| crystal | symmetry | system | method | density of states within about 0.4 eV of the Fermi energy [states/eV per atom] |
|---|---|---|---|---|
| Nb2W2SSe7 | Pm | - | PBE+D3(BJ) | 0.394 |
| L12 Ag$_{3}$Au | No. 221 | - | DFT-PBE | 0.273 |
| OsPtO4 | Cmmm | neutral O interstitial, 24-atom cell | DFT-PBE | 0.504 |
| Ta$_{2}$NbN$_{3}$ | No. 143 | neutral Nb vacancy (3-fold site), calculated in a cell of 36 atoms | DFT (r2SCAN) | 0.206 |
| Ta$_{4}$C$_{3}$ | No. 160 | Cl at the C position (site 1 of 3), 1/12 substitution | DFT (LDA) | 0.399 |
| TiMoCN | P3m1 | B substituting for C (site 2 of 2), 1 in 8 | DFT (LDA) | 0.518 |
| A15 Nb$_{3}$Ga | - | Hf at the Nb position, 1/24 substitution | DFT-PBE | 1.240 |
| Ga$_{4}$As$_{3}$N | No. 215 | Se at the As position, 1/12 substitution | DFT (LDA) | 0.081 |